First-principles data

Calculations on TaTiMoP3 [R3] with DFT (PBEsol) yield an energy of formation of -1.01 eV/atom.

Calculations on YRuIrGa2 [I-4m2] with DFT (PBEsol) yield an energy of formation of -0.55 eV/atom.

Calculations on Zn3Ga2O6 [R3m] with r2SCAN+rVV10 yield an energy of formation of -1.85 eV/atom.

With SevenNet-0 (machine-learned potential), we obtain for In2GaN3 [Pm] an energy of formation of -0.09 eV/atom.

With DFT (PBEsol), we obtain for Al4NAs2Sb [I-4] an energy of formation of -0.42 eV/atom.

Calculations on PrCoSi [P4/nmm] with PET-OMat-S (machine-learned potential) (remark: doubtful: it relaxed to a cell whose proportions differ from the given one's by over 8%) yield an energy of formation of -0.66 eV/atom.

With SCAN+rVV10, we obtain for Ti3Ag [P63/mmc] an energy of formation of 0.05 eV/atom.

Calculations on K2VBr3F [Immm] with MS1 (remark: not the ground state; doubtful: it includes the strain energy of another functional's geometry) yield an energy of formation of -1.93 eV/atom.

Calculations on Ba3AsCl3 [Pm-3m] with DFT (PBEsol) yield an energy of formation of -2.07 eV/atom.

With DFT-LDA, we obtain for TiNbSnC [P-3m1] an energy of formation of -0.69 eV/atom.

With SCAN, we obtain for kesterite Cu2CdGeSe4 [I-4] (remark: doubtful: it includes the strain energy of another functional's geometry) an energy of formation of -0.36 eV/atom.

Calculations on Ca2EuZn2Ga [I4/mmm] with PET-OMat-S (machine-learned potential) yield an energy of formation of -0.33 eV/atom.